Simulation summary

| crystal | symmetry | case | functional | cohesive energy [eV atom⁻¹] | expt. |
|---|---|---|---|---|---|
| lithium barium fluoride | Pm-3m, no. 221 | - | r²SCAN+rVV10 | 5.15 | - |
| rhombohedral bismuth telluride | R-3m, no. 166 | - | r2SCAN | 2.55 | cohesive energy 2.34 eV per atom (heats of formation) |
| La5Si3 | I4/mcm | - | r2SCAN | 4.88 | - |
| SiI4 | Pa-3 | - | r²SCAN+rVV10 | 2.53 | cohesive energy 2.18 eV per atom (heats of formation) |
| alpha-dibismuth trimolybdenum dodecaoxide | - | - | r²SCAN+rVV10 | 5.32 | - |
| NaInO2 | R-3m | - | r2SCAN | 4.17 | - |
| nickel orthosilicate spinel | - | - | r²SCAN+rVV10 | 5.73 | - |
| cubic sodium chlorate | - | - | r2SCAN | 2.89 | - |
| layered LiVO2 | R-3m | - | r2SCAN | 5.53 | - |
| B2 zirconium cobalt | Pm-3m, no. 221 | geometry optimized with r2SCAN | RPA | 5.31 | - |
| quartz-type gallium arsenate | - | - | r2SCAN | 4.45 | - |
| C15 GdFe2 | Fd-3m | - | r2SCAN | 4.44 | - |
| antimonselite (antimony triselenide) | - | - | r²SCAN+rVV10 | 3.03 | cohesive energy 2.82 eV per atom (heats of formation) |
| CsYHgSe3 | Cmcm | - | r²SCAN+rVV10 | 3.79 | - |
| S3SnTl2 | C2/m, no. 12 | - | r2SCAN | 3.22 | - |
| CdNa2S4Sn | C2, no. 5 | - | r²SCAN+rVV10 | 3.36 | - |